Computed values

We ran transition-state theory on optB88-vdW//r2SCAN+rVV10 on the reaction HfCp2Cl2 → C10H9Cl2Hf* + H* (by C-H scission; HfCp2Cl2 = dichlorobis(cyclopentadienyl)hafnium) on clean (0001) facet of Co (0.84 nm² supercell, gas pressure 10 Pa) (remark: r2SCAN+rVV10 missed its lab check on sticking probabilities; crowded by its periodic images; the adsorbed molecule has a nearly broken bond; with estimated vibrations) and found that its Arrhenius Ea of the reaction from the adsorbed state at 250 °C is 0.81 eV and its decadic logarithm of the rate coefficient in s⁻¹ for reaction out of the adsorbed state at 250 °C is 4.2.

When the reaction [C4H9S]* + ZrCp(NMe2)3 → NMe2* + [C4H9S]Zr(C5H5)(NMe2)2 (ZrCp(NMe2)3 = (cyclopentadienyl)tris(dimethylamido)zirconium) at a full inhibitor layer of butanethiol (bound by BuSH + OH* → C4H9S* + H2O; 3.3 per nm²) on amorphous HfO2 with 6.7 OH per nm² (1.19 nm² cell, gas at 10 Pa) is calculated with transition-state theory on optB88-vdW//r2SCAN+rVV10 (remark: not checked against measurements; from a constrained structure, not a true saddle; one patch of a glass that a learned potential made; with estimated vibrations), the Arrhenius Ea of the reaction from the adsorbed state at 250 °C is 1.37 eV, the decadic logarithm of the rate coefficient in s⁻¹ for reaction out of the adsorbed state at 250 °C is -3.5, the log10 of the reverse rate constant in s⁻¹ at 250 °C is 3.4 and the log10 of the reaction probability at 250 °C is -13.0.

We ran transition-state theory on rev-vdW-DF2//r2SCAN+rVV10 on the reaction MoO2Br2 → MoO2Br* + Br* at a full inhibitor layer of butanethiol (bound by BuSH → C4H9S* + ½ H2; 5.9 per nm²) on clean (110) facet of Mo (1.54 nm² supercell, gas pressure 10 Pa) (remark: not checked against measurements; from a constrained structure, not a true saddle; the adsorbed precursor is ionized, so this holds only at about one per cell; the inhibitors move aside, over an unknown barrier; the top may be a constrained point on the way into the layer; with estimated vibrations) and found that its Arrhenius Ea of the reaction from the adsorbed state at 400 °C is 2.18 eV and its decadic logarithm of the rate coefficient in s⁻¹ for reaction out of the adsorbed state at 400 °C is -4.1.

When the reaction HfCl4 → HfCl3* + Cl* at a full inhibitor layer of ethanol (bound by EtOH → C2H5O* + ½ H2; 6.7 per nm²), less one molecule per cell, on clean (110) facet of W (1.48 nm² supercell, gas pressure 10 Pa) is calculated with transition-state theory on r2SCAN+rVV10 (remark: not checked against measurements; from a constrained structure, not a true saddle; the inhibitors move aside, over an unknown barrier; the reference layer relaxed to a lower form; the top may be a constrained point on the way into the layer; with estimated vibrations), the Arrhenius Ea of the reaction from the adsorbed state at 250 °C is 0.39 eV and the log10 of the forward prefactor in s⁻¹ at 250 °C, with the adsorbed state as the initial state is 11.6.

We ran transition-state theory on rev-vdW-DF2//r2SCAN+rVV10 on the reaction Ru(EtCp)2 → C14H17Ru* + H* (by C-H scission; Ru(EtCp)2 = bis(ethylcyclopentadienyl)ruthenium) at a full inhibitor layer of pinacolborane (bound by HBpin → BC6H12O2* + ½ H2; 2.5 per nm²) on clean (0001) facet of Ru (1.57 nm² supercell, gas pressure 10 Pa) (remark: not checked against measurements; with estimated vibrations) and found that its Arrhenius Ea of the reaction from the adsorbed state at 250 °C is 1.69 eV, its decadic logarithm of the rate coefficient in s⁻¹ for reaction out of the adsorbed state at 250 °C is -3.4, its log10 of the reverse rate constant in s⁻¹ at 250 °C is 7.3 and its log10 of the reaction probability at 250 °C is -17.4.

When the reaction [C4H9S]* + TiBr4 → Br* + [C4H9S]TiBr3 at a full inhibitor layer of butanethiol (bound by BuSH → C4H9S* + ½ H2; 5.6 per nm²) on bare TiN(100) slab (1.78 nm² supercell, gas pressure 10 Pa) is calculated with transition-state theory on rev-vdW-DF2//r2SCAN+rVV10 (remark: not checked against measurements; a higher saddle may lie on the way; from a constrained structure, not a true saddle; the reference layer relaxed to a lower form; the top may be a constrained point on the way into the layer; with estimated vibrations), the Arrhenius Ea of the reaction from the adsorbed state at 400 °C is 3.21 eV, the decadic logarithm of the rate coefficient in s⁻¹ for reaction out of the adsorbed state at 400 °C is -12.0 and the log10 of the reaction probability at 400 °C is -27.2.

When the reaction Hf(MeCp)2Me2 → Hf(MeCp)2Me* + Me* (Hf(MeCp)2Me2 = dimethylbis(methylcyclopentadienyl)hafnium) on bare C54-TiSi2(001) (1.57 nm² cell, gas at 10 Pa) is calculated with transition-state theory on optB88-vdW//r2SCAN+rVV10 (remark: r2SCAN+rVV10 missed its lab check on sticking probabilities; includes a rearrangement of the surface; its electronic state is in doubt; the saddle may be that of another motion; the slab has a lower form), the Arrhenius Ea of the reaction from the adsorbed state at 250 °C is 0.52 eV, the decadic logarithm of the rate coefficient in s⁻¹ for reaction out of the adsorbed state at 250 °C is 6.0 and the log10 of the forward rate per site in s⁻¹ at 250 °C, ignoring the reverse reaction is 4.1.

We ran transition-state theory on HSE06-D3(BJ)//r2SCAN+rVV10 on the reaction C6H6N* + H2 → aniline + H* at a full inhibitor layer of aniline (bound by aniline → C6H6N* + H*; 1.4 per nm²) on dried non-crystalline SiO2 featuring exposed, strained Si sites and free OH groups at an areal density of 1.4 nm⁻² (1.45 nm² supercell, gas pressure 10 Pa) (remark: r2SCAN+rVV10 missed its lab check on layers' densities and losses; a higher saddle may lie on the way; a lower path may exist; one patch of a glass that a learned potential made; the slab has a lower form) and found that its Arrhenius Ea of the reaction from the adsorbed state at 250 °C is 2.28 eV, its decadic logarithm of the rate coefficient in s⁻¹ for reaction out of the adsorbed state at 250 °C is -11.1, its log10 of the reverse rate constant in s⁻¹ at 250 °C is -4.0 and its log10 of the reaction probability at 250 °C is -24.3.

We ran transition-state theory on optB88-vdW//r2SCAN+rVV10 on the reaction [C6H5N]H* + Hf(NMe2)4 → [C6H5N]Hf(NMe2)3* + HNMe2 (Hf(NMe2)4 = tetrakis(dimethylamido)hafnium) at a full inhibitor layer of aniline (bound by aniline + OH* → C6H6N* + H2O; 3.3 per nm²), less one molecule per cell, on hydroxylated (0001) face of hexagonal La2O3 at an areal OH density of 10.0 nm⁻² (1.20 nm² supercell, gas pressure 10 Pa) (remark: not checked against measurements; the slab has a lower form; the surface has many forms, and lower ones may exist; with estimated vibrations) and found that its Arrhenius Ea of the reaction from the adsorbed state at 250 °C is 1.16 eV, its decadic logarithm of the rate coefficient in s⁻¹ for reaction out of the adsorbed state at 250 °C is -0.5 and its log10 of the reaction probability at 250 °C is -9.7.

We ran transition-state theory on HSE06-D3(BJ)//r2SCAN+rVV10 on the reaction aniline → NHPh* + H* (by N-H scission) on Ge(100)-(2×1), with one H on each dimer atom (1.28 nm² cell, gas at 10 Pa) (remark: r2SCAN+rVV10 missed its lab check on sticking probabilities) and found that its Arrhenius Ea of the reaction from the adsorbed state at 250 °C is 1.12 eV, its decadic logarithm of the rate coefficient in s⁻¹ for reaction out of the adsorbed state at 250 °C is 0.6, its log10 of the reverse rate constant in s⁻¹ at 250 °C is 5.4 and its log10 of the forward rate per site in s⁻¹ at 250 °C, ignoring the reverse reaction is -7.4.

We ran transition-state theory on optB88-vdW//r2SCAN+rVV10 on the reaction O-H* + MoCl5 → O-MoCl4* + HCl at a full inhibitor layer of FC6H4NH2 (bound by FC6H4NH2 + OH* → C6H5NF* + H2O; 3.6 per nm²), less one molecule per cell, on amorphous Al2O3 with 7.2 OH per nm² (1.11 nm² cell, gas at 10 Pa) (remark: not checked against measurements; one patch of a glass that a learned potential made; the slab has a lower form; with estimated vibrations) and found that its Arrhenius Ea of the reaction from the adsorbed state at 400 °C is 0.64 eV, its decadic logarithm of the rate coefficient in s⁻¹ for reaction out of the adsorbed state at 400 °C is 9.7 and its log10 of the reaction probability at 400 °C is -0.8.

When the reaction C6H9* + H2 → hexyne + H* at a full inhibitor layer of 3-hexyne (bound by hexyne → C6H9* + ½ H2; 3.0 per nm²) on clean (111) facet of Pt (1.67 nm² supercell, gas pressure 10 Pa) is calculated with transition-state theory on rev-vdW-DF2//r2SCAN+rVV10 (remark: r2SCAN+rVV10 missed its lab check on layers' densities and losses), the Arrhenius Ea of the reaction from the adsorbed state at 250 °C is 0.68 eV, the decadic logarithm of the rate coefficient in s⁻¹ for reaction out of the adsorbed state at 250 °C is 3.9, the log10 of the reverse rate constant in s⁻¹ at 250 °C is 1.1, the −kB d ln k_des/d(1/T) of the gaseous product at 250 °C is 1.95 eV, the log10 k_des (k_des in s⁻¹) for the gaseous product at 250 °C is 1.6 and the log10 of the reaction probability at 250 °C is -8.5.

When the reaction Ge-H* + Ru(tmm)(CO)3 → Ge-Ru(CO)3(tmm·H)* (Ru(tmm)(CO)3 = tricarbonyl(trimethylenemethane)ruthenium) at a full inhibitor layer of (dimethylamino)trimethylsilane (bound by SiMe3(NMe2) + H* → SiC3H9* + C2H7N; 3.3 per nm²) on Si-OH/Ge-H-terminated Si0.5Ge0.5(100), every dimer having OH on its Si and H on its Ge, on alternate sides of the row (1.22 nm² supercell, gas pressure 10 Pa) is calculated with transition-state theory on HSE06-D3(BJ)//r2SCAN+rVV10 (remark: not checked against measurements; a structure isn't fully relaxed; from a constrained structure, not a true saddle; one random arrangement of the alloy; with estimated vibrations), the Arrhenius Ea of the reaction from the adsorbed state at 250 °C is 4.56 eV, the decadic logarithm of the rate coefficient in s⁻¹ for reaction out of the adsorbed state at 250 °C is -31.1 and the log10 of the reaction probability at 250 °C is -45.1.

We ran transition-state theory on optB88-vdW//r2SCAN+rVV10 on the reaction [C6H6N]* + HfCp2Me2 → Me* + [C6H6N]Hf(C5H5)2Me (HfCp2Me2 = bis(cyclopentadienyl)dimethylhafnium) at a full inhibitor layer of aniline (bound by aniline → C6H6N* + ½ H2; 5.4 per nm²) on clean (111) facet of Cu (1.48 nm² supercell, gas pressure 10 Pa) (remark: not checked against measurements; a higher saddle may lie on the way; a surface atom is drawn up, over an unknown barrier; an inhibitor lifts off the surface, over an unknown barrier; from a constrained structure, not a true saddle; includes a rearrangement of the surface; the top may be a constrained point on the way into the layer; with estimated vibrations) and found that its Arrhenius Ea of the reaction from the adsorbed state at 250 °C is 1.49 eV, its decadic logarithm of the rate coefficient in s⁻¹ for reaction out of the adsorbed state at 250 °C is -2.4, its log10 of the reverse rate constant in s⁻¹ at 250 °C is 1.0 and its log10 of the reaction probability at 250 °C is -15.0.

When the reaction N-H* + Hf(NMe2)4 → N-Hf(NMe2)3* + HNMe2 (Hf(NMe2)4 = tetrakis(dimethylamido)hafnium) on Si-H/NH-terminated β-Si3N4(0001) (6.0 and 6.0 nm⁻², respectively) (1.50 nm² supercell, gas pressure 10 Pa) is calculated with transition-state theory on optB88-vdW//r2SCAN+rVV10 (remark: r2SCAN+rVV10 missed its lab check on sticking probabilities), the Arrhenius Ea of the reaction from the adsorbed state at 250 °C is 1.12 eV, the decadic logarithm of the rate coefficient in s⁻¹ for reaction out of the adsorbed state at 250 °C is -0.8, the log10 of the reverse rate constant in s⁻¹ at 250 °C is 12.7 and the log10 of the reaction probability at 250 °C is -13.5.

We ran transition-state theory on r2SCAN+rVV10 on the reaction MoO2Cl2 → MoOCl2* + O* at a full inhibitor layer of aniline (bound by aniline → C6H6N* + H*; 2.7 per nm²), less one molecule per cell, on adsorbate-free (010) face of NiSi (Miller indices referred to the Pnma cell with b shortest) (1.13 nm² supercell, gas pressure 10 Pa) (remark: not checked against measurements; the slab has a lower form; with estimated vibrations) and found that its Arrhenius Ea of the reaction from the adsorbed state at 400 °C is 0.92 eV, its log10 of the forward prefactor in s⁻¹ at 400 °C, with the adsorbed state as the initial state is 13.2, its decadic logarithm of the rate coefficient in s⁻¹ for reaction out of the adsorbed state at 400 °C is 6.3, its log10 of the reverse rate constant in s⁻¹ at 400 °C is 10.6 and its log10 of the forward rate per site in s⁻¹ at 400 °C, ignoring the reverse reaction is 4.2.